Within optB88-vdW//r²SCAN+rVV10, HfCl4 adsorbed on a full inhibitor layer of octylphosphonic acid (bound by OctPO3H2 → PC8H18O3* + ½ H2; 5.4 per nm²) on clean W(110) (in-plane cell area 1.48 nm²) (remark: not checked against measurements) is found to have an adsorption energy for molecular (undissociated) adsorption, negative if favorable of -0.65 eV. Within transition-state theory on r²SCAN+rVV10, the reaction O-H* + MoO2Cl2 → O-MoO2Cl* + HCl at a full inhibitor layer of aniline (bound by aniline + NH2* → C6H6N* + NH3; 3.8 per nm²) on monoclinic HfO2(001) (aminated, bridging NH2: 3.8 nm⁻², bridging OH: 3.8 nm⁻²) (in-plane cell area 1.06 nm², pressure of the gas 10 Pa) (remark: not checked against measurements; from a constrained structure, not a true saddle; other bonds change too; the slab has a lower form; with estimated vibrations) is found to have a log10(net TOF / s⁻¹) at 250 °C, without competing reactions of -11.6, a log10(net TOF / s⁻¹) at 400 °C, without competing reactions of -9.2 and a log10(net TOF / s⁻¹) at 550 °C, without competing reactions of -7.6. Within transition-state theory on r²SCAN+rVV10, the reaction HfCl4 → HfCl3* + Cl* at a full inhibitor layer of acetone (bound by acetone → C3H5O* + ½ H2; 4.4 per nm²) on clean Ru(0001) (in-plane cell area 1.57 nm², pressure of the gas 10 Pa) (remark: not checked against measurements; from a constrained structure, not a true saddle; the inhibitors move aside, over an unknown barrier; the product can fall back, so it assumes a further step that takes 1 s; the top may be a constrained point on the way into the layer; with estimated vibrations) is found to have a log10(net TOF / s⁻¹) at 150 °C, without competing reactions of 3.2, a log10(net TOF / s⁻¹) at 250 °C, without competing reactions of 0.1 and a log10(net TOF / s⁻¹) at 350 °C, without competing reactions of -2.0. Within transition-state theory on ωB97M-V//r²SCAN+rVV10, tricarbonyl(trimethylenemethane)ruthenium adsorbed on a full inhibitor layer of (dimethylamino)dimethyl(octyl)silane (bound by SiMe2(nOct)(NMe2) + H* → SiC10H23* + C2H7N; 2.8 per nm²), less one molecule per cell, on amorphous SiO2 with 4.1 OH per nm² (1.45 nm² cell) (remark: not checked against measurements; one patch of a glass that a learned potential made; the reference layer relaxed to a lower form; the slab has a lower form; with estimated vibrations) is found to have an activation energy of non-dissociative desorption at 250 °C (Arrhenius) of 0.67 eV, a log10 of the rate coefficient for molecular desorption in s⁻¹ at 150 °C of 9.6, a log10 of the rate coefficient for molecular desorption in s⁻¹ at 250 °C of 11.1 and a log10 of the rate coefficient for molecular desorption in s⁻¹ at 350 °C of 12.1. Within optB88-vdW//r²SCAN+rVV10, the reaction Y(MeCp)3 → C18H20Y* + H* (by C-H scission, on the surface's metal atoms; Y(MeCp)3 = tris(methylcyclopentadienyl)yttrium) at a full inhibitor layer of butanethiol (bound by BuSH → C4H9S* + ½ H2; 5.6 per nm²) on TiN (100), bare (in-plane cell area 1.78 nm²) (remark: not checked against measurements; from a constrained structure, not a true saddle; its electronic state is in doubt; the inhibitors move aside, over an unknown barrier; the reference layer relaxed to a lower form) is found to have an activation barrier from the adsorbed state of 5.48 eV. Within r²SCAN+rVV10, Si(NCO)4 adsorbed on a full inhibitor layer of butanethiol (bound by BuSH → C4H9S* + ½ H2; 6.1 per nm²) on clean Cu(111) (in-plane cell area 1.48 nm²) is found to have a shortest C–H distance between the molecule and an inhibitor (C in the molecule, H in the inhibitor) of 2.70 Å, a Δz of the precursor's Si from the undisturbed layer's top heavy atom, positive above it of 3.6 Å and a net Bader charge of the adsorbed molecule of -0.02 e.